1. YScAg2Sn2 in P3m1: r2SCAN nearest neighbours (Ag–Sn) 2.77 Å, nearest neighbours (Sc–Ag) 2.97 Å, nearest neighbours (Y–Ag) 3.02 Å